{"compound": "Cd3Hg3Se2TeS3", "space_group": "Cm", "method": "DFT-HSE06", "remark": "doubtful: it includes the strain energy of another functional's geometry", "energy of mixing from Cd3Hg3Se2Te4 and Cd3Hg3Se2S4 in the Cm structure [meV/atom]": 18.92}
{"compound": "monoclinic Cd3Hg3Se2Te3S", "space_group": "No. 8", "method": "DFT-HSE06", "remark": "doubtful: it includes the strain energy of another functional's geometry", "energy of mixing from Cd3Hg3Se2Te4 and Cd3Hg3Se2S4 in the Cm structure [meV/atom]": 12.25}